| formula | case | theory | remark | result |
|---|---|---|---|---|
| dissociation of adsorbed AlH3(N(CH3)3) into adsorbed AlH3 and adsorbed N(CH3)3 on Mo(110) | - | rev-vdW-DF2 | this method missed its lab check; the barrier may be too low, as DFT didn't follow the whole path; it probably has a faster way to split | activation barrier from the adsorbed reactant 1.39 eV; energy of the transition state relative to the gas-phase reactant -2.15 eV |
| Ar–In pair (neutral atoms, isolated) | lowest electronic state found, unrestricted calculation | scalar-relativistic r2SCAN | - | net number of unpaired spins (2 Å apart) 1; net number of unpaired spins (2.2 Å apart) 1; net number of unpaired spins (2.4 Å apart) 1; net number of unpaired spins (2.6 Å apart) 1; net number of unpaired spins (2.8 Å apart) 1; net number of unpaired spins (3 Å apart) 1 |
| rutile (100) TiO2/SiO2 SL | 3 + 3 cation layers per period, relaxed at zero stress, P2/m, referred to the ideal rutile unit cell axes | r2SCAN+rVV10 | not checked against measurements | lattice constant a 4.447 Å; lattice constant b 4.329 Å; lattice constant c 2.805 Å; volume per formula unit 27.00 Å³; largest deviation of a cell angle from 90° 0.2 degrees |
| splitting of COOH* into co-products CO* and OH* on the (111) face of nickel | - | rev-vdW-DF2 | this method missed its lab check | activation barrier from the adsorbed reactant 0.46 eV |
| one chromium atom on an unsupported 1H-MoSe2 monolayer with a pair of selenium vacancies stacked directly above one another in the two faces | relaxed adsorbed position, 79 atoms per periodic cell of the sheet | HSE06+rVV10 on r2SCAN+rVV10 geometries | - | highest filled level relative to the vacuum (on the atom's side) -5.22 eV; lowest empty level relative to the vacuum (on the atom's side) -4.02 eV |
| coherent epitaxial film of In0.5Al0.5As on the (001) surface of In0.5Ga0.5As | mean line of the regular As atoms inside the In0.5Al0.5As in a stack | r2SCAN ΔSCF on HSE06 geometries | one small model of the interface; the alloy is an ordered stand-in; includes this model's interface dipole | core-level As 3d binding-energy shift (relative to the mean line inside the In0.5Ga0.5As) -0.04 eV |
| L12 Al3Sc | Zn-on-Sc substitution | GGA-PBEsol | not checked against measurements | change in formation energy at a hydrostatic volume change of -1.5% -1 meV; change in formation energy at a hydrostatic volume change of +1.5% -1 meV; change in formation energy at -2% biaxial strain in the (001) plane -22 meV; change in formation energy at +2% biaxial strain in the (001) plane -16 meV; change in formation energy at -1% strain under uniaxial stress along [100] -3 meV; change in formation energy at +1% strain under uniaxial stress along [100] -2 meV |
| 4H-SiC | P-on-C substitution, substitutional site 2a, coordination number 4 with Si ligands, mean bond length at the site 1.89 Å | HSE06 hybrid DFT | - | distance from the P atom to its nearest neighbour, Si (charge 0) 2.15 Å; displacement of the P atom from the lattice site (charge 0) 0.01 Å |